DFT-r2SCAN run on Li5ErO4 in P2/c (remark: 4f moments left out) finished: magnetic moment = 0.00 Bohr magnetons per atom